Calculated properties

Q: What does RPBE//r²SCAN+rVV10 give for the reaction O-H* + In(acac)3 → O-In(acac)2* + Hacac (first ligand exchange) on OH-terminated β-Ga2O3(010) with 5.8 terminal OH/nm² plus 5.8 bridging OH/nm² (lateral cell area of 1.37 nm²) (remark: not checked against measurements)?
A: The energy change on going from the separated reactants to the separated products is 0.89 eV, the E_rxn at the most stable site found (separated products vs. separated reactants) is 0.73 eV, the ΔE_rxn from the separated reactants to the adsorbed products, prior to desorption is 1.78 eV and the product desorption energy is -0.89 eV.

Q: What does ωB97M-V/C-PCM//B3LYP-D4 give for the aqueous oxidation of the Si-C bond of Si(OH)2F-CH3 (a cluster model of a low-k organosilicate) by peracetic acid (3 further explicit waters, etchant at 1 mol/L, multistep oxidation) (remark: this method missed its lab check; the change with temperature is unreliable; B3LYP-D4 and ωB97M-V disagree, so the saddle may be misplaced; probably too high, as this functional overestimates saddles with a long O-O bond)?
A: The log10 of the pseudo-first-order Eyring rate constant per bond in s⁻¹ at 80 °C and 1 mol/L etchant is -12.5.

Q: What does PBEsol ΔSCF on r²SCAN geometries give for a Ti atom (bonded to 3 N at 2.09 to 2.13 Å and 2 O at 2.11 to 2.27 Å; bonded to the added O; in the electrode's outer plane that the polarization points towards) at interstitial O (1.4 Å outside the electrode's outer plane that the polarization points towards) in a stack of orthorhombic Hf0.5Zr0.5O2 thin film between (111)-oriented TiN electrodes (remark: atoms' shifts narrowly missed their lab check; one small model of the interface; the stack's own moments are left out)?
A: The Ti 2p core-level shift relative to the same atom in the defect-free structure is 0.22 eV, the initial-state contribution to the Ti 2p core-level shift relative to the same atom without the defect is 0.26 eV and the final-state contribution to the Ti 2p core-level shift relative to the same atom without the defect is -0.04 eV.

Task: estimate the HSE06 on r²SCAN geometries result for an In atom (bonded to 6 O; 3.49 Å from the defect) at an O vacancy holding one H (charge -1; as H on metal; the missing O was bonded to 2 In, 1 Ga and 1 Zn; nearest metals In at 1.8 Å, Zn at 1.9 Å, Ga at 2.3 Å, In at 2.6 Å and Zn at 3.0 Å) in amorphous InGaZnO4 (remark: such values missed their lab check, which had only other elements; a learned potential made the glass; it may ionize in a larger cell; metals trap two of the electrons, and in HSE06 such forms are almost never as stable as charge +1).
Answer: C_Q(¹¹⁵In) -250 MHz

Task: estimate the HSE06 result for a defect pair of a substitutional lanthanum impurity at the aluminum site and a substitutional fluorine impurity at the oxygen site in α-Al2O3 (R-3c) (charge 0, spin 1/2, about C1 symmetry, nucleus: Al with 5 O at 1.81 to 2.03 Å, with the most spin) (remark: this charge is never the stable one; the isotropic part lacks core polarization).
Answer: a_iso(²⁷Al) 682 MHz and b(²⁷Al) = (A∥ − A_iso)/2 30.9 MHz

Q: What does r²SCAN ΔSCF on r²SCAN+rVV10 geometries give for a surface Ti atom (bonded to 5 O, and to S of the adsorbate; 2.6 Å below the adsorbate-free surface's top heavy atom) beside intact adsorbed EtSH on chlorinated rutile TiO2(110), with 2.6 terminal Cl and 2.6 bridging Cl per nm² (coverage 0.87 per nm²) (remark: its lab check passed, but had no case like this; the substrate's Ti line converged slowly; less sure for a transition metal in a compound)?
A: The initial-state component of the Ti 2p3/2 binding energy shift with respect to the substrate line is -0.10 eV.

Task: estimate the PBEsol result for the band of the symmetric Mo-O stretch of O bonded to In and Mo (one mode per cell) at the reacting site after the step O-H* + MoO2Cl2 → O-MoO2Cl* + HCl on In2O3(111) (bixbyite, hydroxylated, 3.4 bridging OH/nm²) (A_cell = 1.8 nm²) (remark: not checked against measurements; noisy force constants; the product may have lower forms; rough, from few k-points).
Answer: IIR per cell (in-plane, x + y) 14 km/mol

Q: What does r²SCAN+rVV10 on rev-vdW-DF2 geometries give for an ordered monolayer of the carboxylic acid C12H22O2 (R-COOH → RCOO* + ½ H2, R = undec-10-enyl) on bare Rh(111) (4.02 molecules per nm², 1 per cell) (remark: not checked against measurements)?
A: The monolayer formation energy per molecule from the uncoated substrate and the vapor (negative values favorable) is -1.86 eV and the work function of the unfunctionalized surface is 5.24 eV.